Computed values

When ScCoRuAl (space group F-43m) is calculated with DFT-r2SCAN, the absorption of a small sphere in water (400 to 700 nm) is 17 μm²/μm³ and the absorption of a small sphere in water (700 to 1350 nm) is 4.5 μm²/μm³.
When Sc4TaRu5 (space group P4/mmm) is calculated with DFT-r2SCAN, the absorption of a small sphere in water (400 to 700 nm) is 12 μm²/μm³ and the absorption of a small sphere in water (700 to 1350 nm) is 7.6 μm²/μm³.
We ran DFT-r2SCAN on Sc5HfAu6 (space group Immm) and found that its absorption of a small sphere in water (400 to 700 nm) is 23 μm²/μm³ and its absorption of a small sphere in water (700 to 1350 nm) is 9.7 μm²/μm³.
When Co5Ni4 (space group I4/mmm) is calculated with DFT-r2SCAN, the absorption of a small sphere in water (400 to 700 nm) is 13 μm²/μm³ and the absorption of a small sphere in water (700 to 1350 nm) is 3.5 μm²/μm³.
We ran r²SCAN+rVV10 on La4Y3ScTe8 (space group R-3m) and found that its absorption of a small sphere in water (400 to 700 nm) is 21 μm²/μm³ and its absorption of a small sphere in water (700 to 1350 nm) is 21 μm²/μm³.
When Nd3AlC (space group Pm-3m) is calculated with DFT-r2SCAN, the absorption of a small sphere in water (400 to 700 nm) is 15 μm²/μm³ and the absorption of a small sphere in water (700 to 1350 nm) is 5.7 μm²/μm³.
When Co2NiCu (space group R-3m) is calculated with DFT-r2SCAN, the absorption of a small sphere in water (400 to 700 nm) is 15 μm²/μm³ and the absorption of a small sphere in water (700 to 1350 nm) is 4.1 μm²/μm³.
We ran DFT-r2SCAN on Ca2GaGe (space group Amm2) and found that its absorption of a small sphere in water (400 to 700 nm) is 14 μm²/μm³ and its absorption of a small sphere in water (700 to 1350 nm) is 5.5 μm²/μm³.